| crystal | space group | theory | result |
|---|---|---|---|
| lithium tantalate | C2/m, #12 | PBEsol | mean Ta–neighbor distance (6 nearest neighbors) 1.989 Å |
| Al2TaNbO8 | Cm | PBE | mean Ta–neighbor distance (6 nearest neighbors) 2.026 Å; mean Nb–neighbor distance (6 nearest neighbors) 2.030 Å |
| TaNb2AlCN3 | Pmm2 | r²SCAN | mean Ta–neighbor distance (6 nearest neighbors) 2.260 Å |
| cobalt tantalate | C2/m, #12 | PBEsol | mean Ta–neighbor distance (6 nearest neighbors) 2.015 Å |